At the rev-vdW-DF2 level, the band of the Si-O stretch of OH bonded to Ga and Si (one mode per cell) at the reacting site before the step Ga-O-H* + HfCl4 → Ga-O-HfCl3* + HCl (earlier: GaMe3 binds at O-H and loses Me as CH4, then H2O replaces the grafted group's Me with OH, releasing CH4 (twice)) on α-cristobalite SiO2(101) with 4.9 single silanols per nm² (1.6 nm² cell) (remark: such values missed their lab check in r2SCAN+rVV10) shows a harmonic vibrational frequency of 790 1/cm.